Calculated properties

When CaSnO₃ (space group #140) is calculated with r2SCAN with spin–orbit coupling, the valence spin splitting is 0.00 meV, the valence spin splitting coefficient α is 0.00 eV Å, the conduction spin splitting is 0.00 meV and the conduction spin splitting coefficient α is 0.00 eV Å. We ran r2SCAN with spin–orbit coupling on NaPO₃ (space group #2) and found that its valence spin splitting is 0.00 meV, its valence spin splitting coefficient α is 0.00 eV Å, its conduction spin splitting is 0.00 meV and its conduction spin splitting coefficient α is 0.00 eV Å.